Calculated properties

| compound | symmetry | functional | remark | alloy formation enthalpy from the Imm2 parent compounds InGa$_{2}$Sb$_{3}$ and AlGa$_{2}$Sb$_{3}$ [meV/atom] |
|---|---|---|---|---|
| AlGa$_{4}$InSb$_{6}$ | Cm | WC | doubtful: it includes the strain energy of another functional's geometry | 1.935 |